compound & method & remark & result \\
\hline
individual silicon atom on otherwise adsorbate-free NiSi(010) (Pnma indexing, smallest lattice constant b) & r2SCAN+rVV10 & the thin slab distorts; the surface is metastable, as it has a lower form & closest Si separation at the diffusion saddle point (lowest-barrier hop) 2.24 Å; height above the topmost atom of the clean surface at the saddle point of the lowest-barrier hop 1.17 Å; Bader charge at the saddle point for the most favorable hop -0.08 e; abs(ms) of the adatom from Hirshfeld partitioning, saddle point of the lowest-barrier hop 0.00 Bohr magnetons \\
the gas-phase ion-pair formation e⁻ + MgHEt → MgH⁺ + C2H5⁻ + e⁻ & PBE0-D3(BJ)//ωB97X-D3(BJ) & not checked against measurements & thermodynamic threshold energy at 0 K 9.68 eV \\